Computed values

[GFN1-xTB (tight binding)] wurtzite AlP (P63mc): wavenumber of the lowest-lying optical phonon at the Brillouin zone centre (negative if imaginary) = 94.17 cm^-1
[GGA-PBE] barium lead titanium oxide Ba2PbTiO6 (Fm-3m) (remark: doubtful): wavenumber of the lowest-lying optical phonon at the Brillouin zone centre (negative if imaginary) = -36.78 cm^-1
[PET-OMAD-S (machine-learned potential)] palladium telluride PdTe2 (P-3m1): wavenumber of the lowest-lying optical phonon at the Brillouin zone centre (negative if imaginary) = 71.18 cm^-1
[EAM (force field)] CsCl-type AlCo, +3% uniaxial strain along [111]: wavenumber of the lowest-lying optical phonon at the Brillouin zone centre (negative if imaginary) = 317.2 cm^-1
[SevenNet-0 (machine-learned potential)] MoRhAl (Pmmm): wavenumber of the lowest-lying optical phonon at the Brillouin zone centre (negative if imaginary) = -99.49 cm^-1
[EAM (force field)] hcp Ru, -2.4% biaxial strain in the (10-10) plane, other dimensions held: wavenumber of the lowest-lying optical phonon at the Brillouin zone centre (negative if imaginary) = 84.03 cm^-1
[r²SCAN] Li2O (Fm-3m), +3.6% biaxial strain in the (110) plane, other dimensions held (remark: doubtful): wavenumber of the lowest-lying optical phonon at the Brillouin zone centre (negative if imaginary) = 369.7 cm^-1
[SevenNet-l3i5 (machine-learned potential)] ZnHgSeTe (R3m), -3% biaxial strain in the (10-10) plane, other dimensions held: wavenumber of the lowest-lying optical phonon at the Brillouin zone centre (negative if imaginary) = 21.51 cm^-1
[SevenNet-l3i5 (machine-learned potential)] InAlAsBi (R3m): wavenumber of the lowest-lying optical phonon at the Brillouin zone centre (negative if imaginary) = 33.72 cm^-1
[SevenNet-0 (machine-learned potential)] aluminum niobium oxide AlNbO4 (Imm2): wavenumber of the lowest-lying optical phonon at the Brillouin zone centre (negative if imaginary) = 82.04 cm^-1
[GFN1-xTB (tight binding)] ordered W0.5Mo0.5S2 (P-6m2), +2% biaxial strain in the (0001) plane, other dimensions held (remark: doubtful: it relaxed to a cell whose proportions differ from the given one's by over 8%): wavenumber of the lowest-lying optical phonon at the Brillouin zone centre (negative if imaginary) = 20.69 cm^-1
[GFN1-xTB (tight binding)] anatase TiO2 (I41/amd), -1% uniaxial strain along [110]: wavenumber of the lowest-lying optical phonon at the Brillouin zone centre (negative if imaginary) = -93.68 cm^-1
[PET-OMat-S (machine-learned potential)] intermetallic Nb6NiZn (Pm-3): wavenumber of the lowest-lying optical phonon at the Brillouin zone centre (negative if imaginary) = 90.86 cm^-1
[CHGNet 0.3.0 (machine-learned potential)] barium iron niobium oxide Ba2FeNbO6 (P4/mmm) (remark: not the ground state): wavenumber of the lowest-lying optical phonon at the Brillouin zone centre (negative if imaginary) = -142.1 cm^-1
[PET-OMat-S (machine-learned potential)] LiNbO3-type SnMgO3, -3% uniaxial strain along [0001], other dimensions held: wavenumber of the lowest-lying optical phonon at the Brillouin zone centre (negative if imaginary) = 185.9 cm^-1
[PET-OMat-S (machine-learned potential)] α-Zr (P63/mmc), +1.5% biaxial strain in the (10-10) plane: wavenumber of the lowest-lying optical phonon at the Brillouin zone centre (negative if imaginary) = 55.76 cm^-1
[PET-OMAD-S (machine-learned potential)] BaGeSi (R3m): wavenumber of the lowest-lying optical phonon at the Brillouin zone centre (negative if imaginary) = 85.54 cm^-1
[r²SCAN] ZrTiN2 (P4/mmm): wavenumber of the lowest-lying optical phonon at the Brillouin zone centre (negative if imaginary) = 225.0 cm^-1
[PET-OMat-S+D3(BJ) (machine-learned potential)] CaMg2PBi (P3m1): wavenumber of the lowest-lying optical phonon at the Brillouin zone centre (negative if imaginary) = 102.3 cm^-1
[MACE-MPA-0 (machine-learned potential)] Al5BAs6 (P3m1): wavenumber of the lowest-lying optical phonon at the Brillouin zone centre (negative if imaginary) = 40.54 cm^-1
[r²SCAN] ε-FeSi: wavenumber of the lowest-lying optical phonon at the Brillouin zone centre (negative if imaginary) = 231.8 cm^-1
[rVV10] GeSb2Se4 (R3m): wavenumber of the lowest-lying optical phonon at the Brillouin zone centre (negative if imaginary) = 36.76 cm^-1
[SevenNet-0+D3(BJ) (machine-learned potential)] In2Ga6Se5S3 (P3m1): wavenumber of the lowest-lying optical phonon at the Brillouin zone centre (negative if imaginary) = 11.47 cm^-1
[rSCAN] cubic perovskite SnSrO3: wavenumber of the lowest-lying optical phonon at the Brillouin zone centre (negative if imaginary) = 82.54 cm^-1